{"compound": "(101)-oriented alpha-cristobalite SiO2 with 4.9 Q3 Si-OH surface sites per nm²", "system": "band of the Si-O stretch of OH bonded to Si (mixed with the bend of OH bonded to Si; motion of the slab's own bonds; the lower in wavenumber of 2 such; one mode per cell) at the reacting site before the step Ga-O-H* + HfCl4 → Ga-O-HfCl3* + HCl (earlier: GaMe3 binds at O-H and loses Me as CH4, then H2O replaces the grafted group's Me with OH, releasing CH4 (twice)), lateral cell size 1.6 nm²", "method": "rev-vdW-DF2", "mean internuclear distance r of the bonds taking part in the stretch [Å]": 1.643}
{"compound": "amorphous InGaZnO4 with 6.9 OH/nm²", "system": "band of the antisymmetric N-C stretch of CH3 bonded to N (mixed with the rock of CH3 bonded to N; one mode per cell) at the reacting site before the step O-H* + O-SiMe2(NMe2)* → (O)2SiMe2* + HNMe2 (earlier: SiMe2(NMe2)2 binds at O-H and loses NMe2 as HNMe2), lateral cell size 1.2 nm²", "method": "r²SCAN+rVV10", "remark": "one small patch, and a learned potential made the glass", "mean internuclear distance r of the bonds taking part in the stretch [Å]": 1.465, "longitudinal Cartesian force constant between the bonded atoms [eV/Å²]": 19.0, "proportion of the band due to the named motion [%]": 62}
{"compound": "amorphous Al2O3 with 7.2 OH/nm²", "system": "band of the Al-O stretch of OH bonded to Al (one mode per cell) at the reacting site before the step O-H* + SiMe3(NMe2) → O-SiMe3* + HNMe2, lateral cell size 1.1 nm²", "method": "rev-vdW-DF2", "remark": "one small patch, and a learned potential made the glass", "mean internuclear distance r of the bonds taking part in the stretch [Å]": 1.729}
{"compound": "β-Si3N4(0001) with 6.0 NH2/nm² and 6.0 NH/nm²", "system": "band of the antisymmetric N-H stretch of NH2 bonded to Hf (the higher in wavenumber of 2 such; one mode per cell) at the reacting site after the step N-H* + N-Hf(NH2)3* → (N)2Hf(NH2)2* + NH3 (earlier: HfCl4 binds at N-H and loses Cl as HCl, then NH3 replaces the grafted group's Cl with NH2, releasing HCl (three times)), lateral cell size 1.5 nm²", "method": "DFT (PBEsol)", "remark": "the product may have lower forms", "mean internuclear distance r of the bonds taking part in the stretch [Å]": 1.021}
{"compound": "Si(111) slab with a single H atom adsorbed on every top-layer atom", "system": "band of the symmetric Si-C stretch of CH3 bonded to Si (mixed with the bend of SiH bonded to three Si; one mode per cell) at the reacting site after the step Si-H* + SiMe3(NMe2) → Si-SiMe3* + HNMe2, lateral cell size 1.2 nm²", "method": "r²SCAN+rVV10", "remark": "the product may have lower forms", "mean internuclear distance r of the bonds taking part in the stretch [Å]": 1.872, "longitudinal Cartesian force constant between the bonded atoms [eV/Å²]": 14.1, "proportion of the band due to the named motion [%]": 46}
{"compound": "adsorbate-free monoclinic HfO2(-111)", "system": "band of the symmetric C-H stretch of CH3 bonded to Si (the lower in wavenumber of 2 such; one mode per cell) at the reacting site after the step SiMe3Cl → SiMe3* + Cl*, lateral cell size 1.3 nm²", "method": "rev-vdW-DF2", "remark": "the product may have lower forms", "mean internuclear distance r of the bonds taking part in the stretch [Å]": 1.109}
{"compound": "clean Ru(0001)", "system": "band of the C-H stretch of CH3 bonded to N (the higher in wavenumber of 2 such; 2 modes per cell) at the reacting site before the step NMe2* → NMe* + CH3* (earlier: NMe2 is adsorbed alone), lateral cell size 1.0 nm²", "method": "r²SCAN+rVV10", "mean internuclear distance r of the bonds taking part in the stretch [Å]": 1.098, "longitudinal Cartesian force constant between the bonded atoms [eV/Å²]": 28.4}